DFT results

At the r2SCAN with HSE06 band edges level, an Y vacancy in Y6MoO12 (R-3, rhombohedral) (growth conditions most conducive to defect formation) (remark: further charges may be stable) shows a midgap formation energy of 4.68 eV.
According to r2SCAN, the (001) surface of Ba4Mg(CN2)4F2 (P21/c) (ending in BaN2 over C, from the bulk band edges) has an E_vac − E_VBM of 4.43 eV.